Q: What does BLYP give for a neutral Zn vacancy (site 1 of 3) in MgZn3O4 (space group P3m1) (32-atom cell, from the pure elements) (remark: doubtful: it includes the strain energy of another functional's geometry)?
A: The formation energy is 5.4 eV.

Q: What does DFT (r2SCAN) give for a neutral H interstitial (H_i) in Na3VO4 (space group I-42m, No. 121) (32-atom supercell at +2.4% equibiaxial strain parallel to (001), pure elements as reservoirs) (remark: doubtful: it includes the strain energy of another functional's geometry)?
A: The formation energy is 1.2 eV.

Task: estimate the DFT (PBEsol) result for a neutral H interstitial in ZnSe (space group I-4m2) (under +1.2% of biaxial strain in the (001) plane, 32-atom cell, Se-rich).
Answer: formation energy 2.1 eV

Q: What does SevenNet-0+D3(BJ) (machine-learned potential) give for a neutral Ni vacancy in a sheet of NiGa2S4 (28-atom cell, from the pure elements)?
A: The formation energy is 1.1 eV.